First-principles data

Q: What does HSE06-D3(BJ)//r²SCAN+rVV10 with a ωB97M-V cluster correction give for the etch step (*O)3Si(OH) + HF(g) + H2O(g) → (*O)2SiF(OH) + *OH + H2O(g) (HF breaking the Si-O back bond, with H2O as the proton's relay) on amorphous SiO2 with 2.1 OSiMe3 and 2.1 OH per nm² (at the Si that starts bonded to O at 1.60, O at 1.61, O at 1.62 and O at 1.65 Å, whose 1.61 Å bond breaks, 1.45 nm² cell) (remark: r2SCAN+rVV10 missed its lab check on barriers; a better way to the gas may need less; a higher saddle may lie on the way; a lower path may exist; one patch of a glass that a learned potential made; one site of one small amorphous model)?
A: The overall barrier (largest rise from any state to a later one, desorption included) is 1.86 eV.